First-principles data

When the perfect dislocation of pure screw character in aluminum arsenide (F-43m) (Burgers vector 1/2⟨110⟩, line along ⟨110⟩, core structure: shuffle set, in the middle of a six-membered ring, dipole array with cores 20 Å apart) is calculated with r2SCAN (remark: this method missed its lab check; the lowest core is split in two, so its energy depends on the cell; the structures' cores lie at unlike spacings), the ΔE_core per unit dislocation length, referenced to the core configuration most stable in r2SCAN is 0.019 eV/Å.